Simulation summary

ordered NbS0.5Se1.5 (P-3m1, trigonal); GFN1-xTB (tight binding) (remark: without LO-TO splitting); highest phonon wavenumber at q = 0 (without LO–TO splitting): 325 cm⁻¹
CdSnSeTe (P3m1, trigonal); DFT-PBE (remark: without LO-TO splitting); highest phonon wavenumber at q = 0 (without LO–TO splitting): 145 cm⁻¹